Simulation summary

β-Si3N4(0001) with OH and NH coverages of 6.0 and 6.0 nm⁻², loss peak (mostly the bend of NH bonded to two Si) in the infrared difference spectrum (after less before, reacting groups only, field normal to the surface, 20 cm-1 line width) of the step O-H* + SiMe3(NMe2) → O-SiMe3* + HNMe2, in-plane cell area of 1.5 nm² | r2SCAN+rVV10 (remark: not checked against measurements; the product may have lower forms) | lost infrared intensity, normalised to one cell and quoted for a single line of matching height 4.8 km/mol
α-cristobalite SiO2(101) with a single-silanol density of 4.9 nm⁻², loss peak (mostly the O-H stretch of weakly hydrogen-bonded OH bonded to Si) in the infrared difference spectrum (after less before, reacting groups only, field normal to the surface, 20 cm-1 line width) of the step O-SiMe3* + Sn(NMe2)4 → O-Sn(NMe2)3* + SiMe3(NMe2) (earlier: SiMe3(NMe2) binds at O-H and loses NMe2 as HNMe2), in-plane cell area of 1.6 nm² | r2SCAN+rVV10 (remark: not checked against measurements; the product may have lower forms) | lost infrared intensity, normalised to one cell and quoted for a single line of matching height 27 km/mol
amorphous InGaZnO4 with 6.9 OH per nm², loss peak (mostly the O-H stretch of OH bonded to Ga) in the infrared difference spectrum (after less before, reacting groups only, field normal to the surface, 20 cm-1 line width) of the step O-H* + O-SiMe2(NMe2)* → (O)2SiMe2* + HNMe2 (earlier: SiMe2(NMe2)2 binds at O-H and loses NMe2 as HNMe2), 1.2 nm² cell | r2SCAN+rVV10 (remark: not checked against measurements; one small patch, and a learned potential made the glass; the product may have lower forms) | lost infrared intensity, normalised to one cell and quoted for a single line of matching height 1.4 km/mol